Calculations on BaCeO3 (space group Pm-3m) with DFT-r2SCAN yield a shear modulus G of 56 GPa and an E of 146 GPa.

Calculations on Hf2O7B2 (space group Immm) with DFT-PBE yield a net spin moment of 0.00 μB/atom.

Calculations on AuCs6O2Br (space group P-6m2) with DFT-HSE06 yield a calculated minimum direct energy gap of 2.64 eV.

With r²SCAN+U, we obtain for CrGaO3 (space group C2/m) a volume of 10.6 Å3/atom.

Calculations on In3Cd2Pt3Nd (space group Amm2) with DFT-r2SCAN (remark: 4f levels left out) yield a calculated band gap of 0.00 eV.

With r²SCAN+U, we obtain for Ni2ZnO4 (space group Imma) a calculated minimum direct energy gap of 0.74 eV.

Calculations on calcite-type FeBO3 with r²SCAN+U yield a maximum altermagnetic splitting ΔE_max of 0.34 eV, an avg. altermagnetic splitting ΔE_avg of 0.057 eV and an altermagnetic (AM) stabilisation energy ΔE = min(E_non-AM) − min(E_AM) of 38.2 meV per magnetic atom.

With r²SCAN+U, we obtain for ReFeNiO6 (space group P42nm) a current spin polarization along the optimal direction of 0.0 %, a maximum altermagnetic splitting ΔE_max of 0.00 eV, an avg. altermagnetic splitting ΔE_avg of 0.000 eV and an altermagnetic (AM) stabilisation energy ΔE = min(E_non-AM) − min(E_AM) of -6.4 meV per magnetic atom.

Calculations on Ti12O7 (space group R-3) with DFT-r2SCAN yield a net spin moment of 0.00 μB/atom.

Calculations on TiThAsH (space group P4/nmm) with DFT-PBEsol yield a volume of 16.7 Å3/atom.

With GW (G0W0@r²SCAN), we obtain for AcKF4 (space group P-6) a calculated band gap of 10.70 eV.

With an optimally tuned hybrid (PBE-based), we obtain for LiBO2 (space group Pca21) a calculated direct–fundamental bandgap difference (optimally tuned hybrid functional) of 0.31 eV, an optimally tuned α_SR of 36.9 % and a Wannier spread Ω of the orbital used for tuning of 0.78 Å².

With r²SCAN+rVV10, we obtain for CeOF2 (space group P63/mmc) a net spin moment of 0.00 μB/atom.

With G0W0@r²SCAN, we obtain for LiF (space group Fm-3m) a calculated direct–fundamental quasiparticle gap difference (G₀W₀, electron–hole interaction neglected) of 0.00 eV.

Calculations on NiTlCl3 (space group Pm-3m) with HSE06+D3 yield a volume of 22.3 Å3/atom.

Calculations on AuBiF6 (space group C2/c) with DFT-r2SCAN yield a net spin moment of 0.00 μB/atom.